Calculated properties

We ran r2SCAN meta-GGA on an Ag_Pb center (site 1 of 2) in Pb3 S2 Te1 (space group C2/c, no. 15) (1 in 18) (remark: doubtful) and found that its energy of substitution is 1.22 eV.
When a Ge_Sn center in kesterite AgCuZnSnSe4 (1 in 4) is calculated with DFT (PBEsol), the energy of substitution is 0.35 eV.
When an O_N center in As1 N2 Sb1 Ti4 (space group P-6m2, no. 187) (1 in 8) is calculated with r2SCAN meta-GGA, the energy of substitution is -1.17 eV.
When a Ni_Cu center in As1 Cu1 Ge1 Zr1 (space group P4/nmm, no. 129) (1 in 8) is calculated with HSE06 hybrid DFT, the energy of substitution is -0.45 eV.
When Ni substituting for Ti in NiAs-type TiSe (space group P63/mmc) (1 in 18) is calculated with r2SCAN-L (remark: doubtful: it includes the strain energy of another functional's geometry), the energy of substitution is 1.50 eV.
When Ni substituting for Pd (9-fold site) in CaPd4Ga6 (space group P-6m2) (1 in 12) is calculated with HSE06 hybrid DFT, the energy of substitution is 0.54 eV.
When a Pt_In center in delafossite CuInO2 (space group R-3m, no. 166) (1 in 7) is calculated with vdW-DF3-opt1, the energy of substitution is 3.72 eV.
We ran DFT (PBEsol) on a W_Nb center in B1 Nb2 Ru6 (space group Fm-3m, no. 225) (1 in 8) and found that its energy of substitution is 0.72 eV.
We ran LAK on a vanadium-on-Nb substitution (16-fold site) in Be3 Nb1 (space group R-3m, no. 166) (1 in 12) (remark: doubtful: it includes the strain energy of another functional's geometry) and found that its energy of substitution is 0.08 eV.
We ran DFT (PBEsol) on a S_O center (next to 4 La) in pyrochlore La2Ir2O7 (1 in 28) (remark: doubtful: the cell isn't fully relaxed) and found that its energy of substitution is 6.68 eV.
When Te substituting for Cu in CuO (space group P42/mmc) (1 in 16) is calculated with r2SCAN meta-GGA, the energy of substitution is 1.12 eV.
We ran PET-OMat-S (machine-learned potential) on a Ba_K center (site 2 of 2) in Bi1 Cl6 In1 K2 (space group R3, no. 146) (1 in 8) and found that its energy of substitution is -1.25 eV.
We ran r2SCAN+rVV10 on an Ag_Zn center in Fe4 Ti1 Zn1 (space group F-43m, no. 216) (1 in 4) (remark: doubtful: it includes the strain energy of another functional's geometry) and found that its energy of substitution is 0.46 eV.
When a Mo_Pt center (next to 5 Se and 1 Te) in Pt2 Se7 Te1 Ti2 (space group Pm, no. 6) (1 in 4) is calculated with r2SCAN+rVV10, the energy of substitution is 0.54 eV.
When a Se_Cu center in wurtz-stannite Cu2CdSiS4 (1 in 8) is calculated with SCAN+rVV10 (remark: doubtful: it includes the strain energy of another functional's geometry), the energy of substitution is 2.43 eV.
We ran PET-MAD-S 1.6 (machine-learned potential) on a Si_Sb center in Al1 In1 P1 Sb1 (space group Pmc21, no. 26) (1 in 8) and found that its energy of substitution is 0.85 eV.